Calculated properties

When Mg_Zn-Al_Zn in wurtzite zinc oxide (space group No. 186) (charge +1, Cs symmetry, local vibrational mode: the 5th highest of 9, in a phonon gap) is calculated with DFT-r2SCAN, the proportion of the vibrational mode's kinetic energy localised on the magnesium of the defect is 0.21, the KE(O)/KE(mode) for O at 1.79 Å from defect Al (maximum over 4 such atoms) is 0.18, the proportion of the vibrational mode's kinetic energy localised on the aluminum of the defect is 0.13, the fraction of the mode's kinetic energy on an O atom 1.79 Å from the defect's Al (2nd largest fraction among 4 such atoms) is 0.08, the fraction of the mode's kinetic energy on an O atom 1.79 Å from the defect's Al (3rd largest fraction among 4 such atoms) is 0.07 and the fraction of the mode's kinetic energy on one O atom 1.79 Å from the defect Al (4th largest among 4 such O atoms) is 0.07. We ran r²SCAN+rVV10 on NF3 on the OH/H-terminated Si0.5Ge0.5(100) surface (OH on each dimer's Si, H on its Ge, on alternate sides of the row) (0.82 intact molecules per nm²) (remark: not checked against measurements; one random arrangement of the alloy; at best metastable, as a reacted form is lower in r2SCAN+rVV10) and found that its adsorption energy, defined as E(adsorbate/surface) − E(surface) − E(free adsorbate) is -0.25 eV. We ran DFT-HSE06 on Hf_Al-C_O in corundum (alumina) (charge 0, spin 1/2, about C1 symmetry, nucleus: Hf with 5 O at 1.99 to 2.15 Å and 1 C at 2.05 Å, part of the defect, 2.05 Å from the atom with the most spin) and found that its Voronoi atomic spin population ρ is 0.070 electrons, its s contribution to the site's PAW-sphere spin magnetisation is 0.005 electrons, its local p-channel spin population (PAW-sphere projection) is 0.011 electrons and its N_d↑ − N_d↓ in the atom's PAW sphere is 0.054 electrons. When S_Ge-B_Ge in diamond-cubic germanium (measured cell parameters, net charge 0, electron spin 1/2, defect symmetry close to Cs) is calculated with r²SCAN on HSE06 geometries, the sum of B atomic spin populations is 0.01 electrons, the sum of Ge atomic spin populations is 0.87 electrons and the sum of S atomic spin populations is 0.12 electrons. When the aqueous [Co(C2H5O7P2)(H2O)3] complex (octahedral, quintet, ligand bound by 1 alcohol O and 2 phosphoryl O, protonated at phosphoryl O ×2; ligand, in any protonation state: 1-hydroxyethane-1,1-diphosphonate) is calculated with B3LYP-D4/C-PCM with no outer waters (remark: a ligand is largely a radical, so the oxidation state is only formal), the highest harmonic vibrational frequency is 3826 cm⁻¹. When an O atom (of a hydroxyl; neighbours In at 2.26 Å (which has 6 O), In at 2.30 Å (5 O), In at 2.33 Å (6 O); H at 1.007 Å; 1.01 Å from the defect) at interstitial H (charge +1; as a hydroxyl; nearest metals In at 2.6 Å, In at 2.7 Å, In at 2.8 Å, In at 2.9 Å and In at 3.0 Å) in amorphous indium zinc oxide with an atomic In:Zn ratio of 5:1 (broadened by 1 eV, energy scale aligned to the experimental peak of ZnO) is calculated with LAK with a full core hole on r²SCAN geometries (remark: not checked against measurements; a learned potential made the glass), the O K-edge absorption intensity at the top of peak 1 of 3 (as a cross section) is 0.85 Mb, the cross section at the 2nd of 3 maxima in the O K-edge NEXAFS is 1.22 Mb and the σ_peak (O K-edge XAS, peak 3 of 3) is 0.35 Mb. We ran PBEsol on r²SCAN geometries on one impact of a neutral 4 eV Xe atom on bare Pt(111) (incident at 45° from the normal, on a line that passes 0.89 Å from Pt at the top and 1.11 Å from Pt at the top, slab at 0 K, at the moment of the greatest force on the projectile) (remark: not checked against measurements; one trajectory, not a mean) and found that its P.E. w.r.t. the resting slab and a non-interacting projectile is 1.49 eV. We ran PW6B95-D3(BJ)//ωB97X-D3(BJ) on the product complex (PC) for the ligand exchange TaH2(CH3)Cl2(g) + BH3(g) → TaH3Cl2(g) + BH2CH3(g) (singlet spin state) (remark: not checked against measurements) and found that its relative enthalpy at 298 K (vs. separated reactants) is -214.1 kJ mol⁻¹. We ran r²SCAN on HSE06 geometries on P_Si-P_C in 4H-silicon carbide (4H polytype, charge +1, spin 1/2, on the hexagonal site of C and the quasi-cubic site of Si, about Cs symmetry, nucleus: P with 3 Si at 2.15 to 2.17 Å and 1 P at 2.20 Å, part of the defect, 2.2 Å from the atom with the most spin) (remark: this charge is never the stable one; the isotropic part lacks core polarization) and found that its isotropic ³¹P hyperfine coupling constant is 343 MHz and its ³¹P dipolar HFC A_dip (A∥ = A_iso + 2A_dip) is 19.8 MHz. When the Cd_Ga defect in beta-gallium oxide (at the Ga site with 6 O neighbors (average distance 2.00 Å), spin moment 1 μB in the 0 charge state and 0 μB in the -1 charge state) is calculated with DFT-HSE06, the (-/0) CTL above the VBM is 0.93 eV and the (-/0) CTL below the CBM is 3.28 eV. We ran DFT-PBEsol on the band of the bend of OH bonded to Ga (the higher in wavenumber of 2 such; one mode per cell) at the reacting site before the step O-HfCl3* + H2O → O-HfCl2(OH)* + HCl (earlier: HfCl4 binds at O-H and loses Cl as HCl) on a-InGaZnO4 with 6.9 surface OH sites per nm² (slab model with a cell area of 1.2 nm²) (remark: such values missed their lab check in r2SCAN+rVV10; one small patch, and a learned potential made the glass; other bonds also changed, which the equation doesn't show) and found that its band position (harmonic approximation) is 1042 cm⁻¹. When a single F atom adsorbed on clean NiAl(110) is calculated with transition-state theory on rev-vdW-DF2 with r²SCAN+rVV10's prefactor (remark: the same calculation in r2SCAN+rVV10 missed its lab check on barriers), the jump rate per path along the easiest diffusion direction at 25 °C is 7.5e+10 s⁻¹.